Calculated properties

neutral Si–Ge bond hydrolysis in Si(GeH$_3$)$_3$–GeH$_3$ (SiGe cluster model) in water, direct pathway with no adduct intermediate, in pure water, 3 extra water molecules treated explicitly
functional: r2SCAN-D4/SMD//B3LYP-D4
remark: this method missed its lab check; the change with temperature is unreliable; rough, as its top isn't a saddle; ωB97M-V's barriers for Ge and SiGe are far above those from measured etch rates
log10 of the Eyring rate per bond in s⁻¹ (80 °C, in pure water): -9.1
log10 of the Eyring rate per bond in s⁻¹ (160 °C, in pure water): -6.3

transition state 3 in the aqueous-phase Si–N scission of the SiCN model cluster Si(CH$_3$)$_2$(NH$_2$)-NHSiH$_3$ by H$_3$PO$_4$, 3 further explicit waters, etchant at 1 mol/L, associative path; at this point: Si-N breaks
functional: B3LYP-D4/C-PCM
Si-N distance (bond to the leaving group): 2.922 Å
magnitude of the imaginary frequency: 46 cm-1

reaction SiCH3* → CH3* + Si* on Si-terminated ZrSi2(021) (axes c < a < b)
functional: RPBE//rev-vdW-DF2
activation barrier from the adsorbed reactant: 1.85 eV

bare Ir(111), In atom (in C2H6In; bonded to 2 C, and to 3 Ir of the surface) of the adsorbed product of the step InMe3 → InMe2* + Me*, coverage 0.98 per nm²
functional: RPBE ΔSCF on r2SCAN+rVV10 geometries
remark: its lab check passed, but had no case like this; its calibration, in a metal, may not carry over; the product may have lower forms
core-level In 3d5/2 binding energy (from the Fermi level, calibrated to one measured line): 443.44 eV

a Si dangling bond (backed by three C) near the interface of SiO2 on the polar faces of 4H-SiC, 0.8 Å into the 4H-SiC from interface 1, the Si face, (0001), of 4H-SiC against SiO2, total charge 0, reaction: Si• + H2O → Si-OH + H
functional: RPBE
remark: one path at one site in one model; the released atom ends up bonded, not free; not checked against measurements
forward barrier: 1.40 eV
reverse barrier: 2.40 eV
reaction energy (final less initial state): -1.00 eV

sinoite (Si$_2$N$_2$O), O-H pair (O$_{\mathrm{N}}$–H$_{\mathrm{i}}$), charge -1, spin 1/2, about C1 symmetry, nucleus: Si with 1 O at 1.63 Å and 3 N at 1.73 Å, 4.99 Å from the atom with the most spin
functional: DD-PBE0 on HSE06 geometries
remark: this charge is never the stable one
net spin on the atom (in its Voronoi cell): 0.009 electrons

amorphous HfO$_2$ surface with an OH density of 6.7 nm⁻², reaction O-H* + Hf(NMe2)4 → O-Hf(NMe2)3* + HNMe2 (Hf(NMe2)4 = tetrakis(dimethylamido)hafnium) at a full inhibitor layer of 3-hexyne (bound by hexyne + H* → C6H11*; 2.5 per nm²), 1.19 nm² supercell, gas pressure 10 Pa
functional: transition-state theory on r2SCAN+rVV10
remark: not checked against measurements; a surface atom is drawn up, over an unknown barrier; an unconfirmed saddle; one patch of a glass that a learned potential made; the top may be a constrained point on the way into the layer; with estimated vibrations
log10 of the net rate per site in s⁻¹, ignoring competing reactions (150 °C): -15.6
log10 of the net rate per site in s⁻¹, ignoring competing reactions (250 °C): -13.7
log10 of the net rate per site in s⁻¹, ignoring competing reactions (350 °C): -12.3

the reaction cyclo[C(CHCH3)CHCHCHCH]* → cyclo[C(CH)CHCHCHCH]* + CH3* on Ni-terminated δ-Ni2Si(100) (axes b < a < c)
functional: harmonic transition-state theory on rev-vdW-DF2
remark: this method missed its lab check on barriers
log10 of the forward rate constant in s⁻¹ (200 °C): -2.9
log10 of the forward rate constant in s⁻¹ (300 °C): -0.1
log10 of the forward rate constant in s⁻¹ (400 °C): 1.9
log10 of the backward rate constant in s⁻¹ (300 °C, per site at unit coverages): 6.1
log10 of the reaction probability per collision from the gas (300 °C): 0.0

reaction Rh(C2H4)2(acac)(g) + 3 (CH3)2NNH2(g) → Rh(s) + 3 CH3NCH2(g) + 2 C2H4(g) + 3 HCN(g) + 2 CO(g) + 13/2 H2(g), acac: acetylacetonate
functional: r2SCAN+rVV10//rev-vdW-DF2
remark: this method missed its lab check, putting depositions too far uphill
electronic reaction energy: 10.20 eV
reaction free energy with each gas at 1 bar (200 °C): -0.51 eV
reaction free energy with each gas at 1 bar (300 °C): -2.32 eV
reaction free energy with each gas at 1 bar (400 °C): -4.14 eV

amorphous-phase InGaZnO$_4$, reaction Ga-O + HF → Ga-F + H-O of one molecule with one Ga-O bond, attack on Ga in one GaO4 unit, breaking a representative 1.84 Å bond to O with 2 Ga and 2 In neighbors at 104°, 121° and 135° to that bond
functional: PBE0-D3(BJ) on r2SCAN+rVV10 geometries
remark: a learned potential made the glass
calculated gap of the cell at Γ (before the molecule comes): 3.34 eV

amorphous Ga-Zn oxide (Ga:Zn = 5:1), Ga atom (bonded to 4 O at 1.82 to 1.85 Å), defect-free, quenched sample 1
functional: r2SCAN with semicore states
remark: such values missed their lab check; a learned potential made the glass
quadrupole coupling C_Q of ⁷¹Ga: 19.0 MHz

amorphous In-Ga-Zn oxide (In:Ga:Zn = 10:1:1), O atom (bonded to 4 In; 3.84 Å from the defect) at an O vacancy (charge +2; the missing O was bonded to 2 In and 1 Ga; nearest metals In at 2.0 Å, In at 2.2 Å, Ga at 2.3 Å, In at 3.6 Å and Zn at 3.8 Å)
functional: DFT (r2SCAN)
remark: such values missed their lab check; a learned potential made the glass; includes a lasting rearrangement of the glass
quadrupole coupling C_Q of ¹⁷O: 1.61 MHz
field-gradient asymmetry η: 0.73

gas-phase electron-impact dissociative ionization RuOI + e⁻ → I⁺ + RuO + 2e⁻
functional: r2SCAN-D4//ωB97X-D3(BJ)
remark: not checked against measurements; includes a large, rough spin-orbit shift; a ground state's spin is unsure
thermochemical threshold energy at 0 K: 13.00 eV

O interstitial in amorphous In-Ga-Zn-O (In:Ga:Zn = 4:2:3), in the -1 charge state, O bonding to Zn, Zn and In at 2.00, 2.01 and 2.12 Å, respectively
functional: DFT (r2SCAN)
remark: a learned potential made the glass
Bader charge of that O: -1.11 e

CuAl$_2$ [No. 140], Mo_Al + O_i defect complex, θ phase structure, 96-site supercell, 2.24 Å apart, sharing no host neighbours, O beside 3 Al
functional: RPBE on rescaled r2SCAN geometries
remark: not checked against measurements; the interaction reaches far, so further shells and periodic images may matter
binding energy (positive if they attract): -0.597 eV

reaction WO$_2$H$_2$(g) → WO$_2$H(g) + H(g)
functional: CCSD(T)//ωB97X-D3(BJ)
remark: not checked against measurements; some of this molecule's thresholds have a large triples correction
bond dissociation energy at 0 K: 3.46 eV

Ca–In pair (neutral atoms, isolated), lowest electronic state found, relative to the separated-atom limit
functional: scalar-relativistic r2SCAN
remark: not checked against measurements
interaction energy (0.6 Å apart): 998.4 eV
interaction energy (0.7 Å apart): 580.3 eV
interaction energy (0.8 Å apart): 352.3 eV
interaction energy (0.9 Å apart): 225.3 eV
interaction energy (1 Å apart): 149.9 eV
interaction energy (1.1 Å apart): 102.1 eV

WSi$_2$ [No. 139], freestanding 0.68 nm (110) film, 3 atomic planes, ordered array of 5.6 H adatoms per nm² on the upper surface, at 300 K, current flow in the [1$\bar{1}$$\bar{1}$] direction
functional: PBEsol on rescaled r2SCAN geometries
remark: not checked against measurements
ballistic conductance per width: 5.92 G₀/nm
ballistic conductance per cross-sectional area: 0.674 ×10¹⁵ S/m²
ratio to the bulk's ballistic conductance per area: 4.02
ratio to the bulk's conductivity (at the same constant relaxation time): 1.83
ratio to the clean film's ballistic conductance (along the same crystal direction): 0.802

La–Bi pair (neutral atoms, isolated), lowest electronic state found, relative to the separated-atom limit
functional: scalar-relativistic CCSD(T)
remark: not checked against measurements
interaction energy (1 Å apart): 401.0 eV
interaction energy (1.1 Å apart): 264.6 eV

HCl on clean GaSb(110), associative (non-dissociative) adsorption at 0.63 nm⁻²
functional: ωB97M-V//r2SCAN+rVV10
remark: the same calculation in r2SCAN+rVV10 missed its lab check
adsorption energy (negative if bound): -0.41 eV

amorphous In-Ga-Zn oxide (In:Ga:Zn = 2:1:1), Ga atom (neighbours O at 1.86, 1.87, 1.96 and 2.08 Å; H at 1.70 Å; nearest metal In at 3.08 Å; 1.7 Å from the defect) at an O vacancy holding two H (charge +1; as two H on metals; the missing O was bonded to 1 In, 1 Ga and 1 Zn; nearest metals Zn at 1.7 Å, Ga at 2.0 Å, In at 2.3 Å, Ga at 2.8 Å and Zn at 3.6 Å)
functional: HSE06 on r2SCAN geometries
remark: a learned potential made the glass; the structure isn't a minimum in HSE06; this form is never the stable one in HSE06
net s spin on the atom (in its PAW sphere): 0.012 electrons
net p spin on the atom (in its PAW sphere): 0.029 electrons
net d spin on the atom (in its PAW sphere): 0.014 electrons

α-cristobalite SiO$_2$(101) with OSiMe3 and OH coverages of 2.4 and 2.4 nm⁻², O atom (in O3; bonded to 2 O) of reacted O3 (turned into CH3O3 (with CH3 from the slab, on Si)), surface concentration Γ = 0.61 nm⁻²
functional: r2SCAN ΔSCF on r2SCAN+rVV10 geometries
remark: its lab check passed, but had no case like this; one of several forms of this termination; other products may be lower; less sure, as electrons probably drifted into a level that the hole pulls down
core-level O 1s binding energy (from the vacuum level of the adsorbate-free surface, calibrated to one measured line): 539.83 eV
core-level O 1s binding-energy shift (relative to the substrate's own line): 2.57 eV
final-state (screening) part of the O 1s shift (relative to the substrate's own line): -0.50 eV

a 6-atom Mo cluster on bare NiAl(110), lowest form found, unreacted with the surface
functional: RPBE
remark: the same calculation in r2SCAN+rVV10 missed its lab check; a larger cell may hold a lower, longer shape
binding energy per atom against isolated adatoms (positive if bound): 1.80 eV
energy to detach one atom as an isolated adatom: 2.49 eV
energy per atom relative to the bulk metal: 1.45 eV
binding energy per atom against free atoms (positive if bound): 4.20 eV
energy to split into adsorbed clusters of 4 and 2 atoms: 1.40 eV

the aqueous cleavage of the Si-Si bond of Si(OH)3-SiH3 (a cluster model of silicon) by HF, 2 further explicit waters, etchant at 1 mol/L, associative path
functional: LC-ωPBE-D3(BJ)/SMD//B3LYP-D4
remark: this method missed its lab check; the change with temperature is unreliable
log10 of the Eyring rate per bond in s⁻¹ (80 °C, 1 mol/L of etchant): -4.2